DFT results

formula, space group, functional, B0 [GPa]
PrMnGeO₅, P-1, r2SCAN+U, 130
C₁₂H₂₄CaCl₂N₆O₇, C2, r2SCAN+rVV10, 18
Ti4C3O, R-3m, r2SCAN, 242
Cr5Se8, C2/m, r2SCAN, 42
Na₅ErMo₄O₁₆, I4₁/a, r2SCAN, 57
Mg2TeS4, Fdd2, r2SCAN, 47
Rh₅Ge₃, Pbam, r2SCAN, 183
Sr₅InGa₂, I4/mcm, r2SCAN, 26